First-principles data

Q: What does r²SCAN give for a neutral Mo-on-Hf antisite in HfMoSb [I4/mmm] (30-atom cell)?
A: The average outward movement of the atoms coordinating the defect site is -0.052 Å and the max. displacement of host atoms is 0.090 Å.

Q: What does r²SCAN give for tetragonal Ir2CuZn [No. 99]?
A: The cell volume per atom is 13.5 Å^3/atom.

Task: estimate the LDA result for the monoclinic YNiZn3 (010) surface [No. 11] (4.0 Å slab).
Answer: density of states N(E) averaged over approximately EF ± 0.2 eV 0.584 states/eV per atom

Q: What does PBEsol give for monoclinic Co8SiGe3 [No. 6]?
A: The average distance d_avg from Si to the 10 nearest atoms is 2.404 Å and the average distance d_avg from Ge to the 10 nearest atoms is 2.430 Å.